First-principles data

| crystal | symmetry | experiment | functional | result |
|---|---|---|---|---|
| Sn2Ta2O7 | Fd-3m | a = 10.57 Å (sukulaite) | LAK | cell parameter a 10.729 Å |
| Cu2CoSnS4 | #121 | - | r2SCANh | spin moment per Co atom 2.42 Bohr magnetons |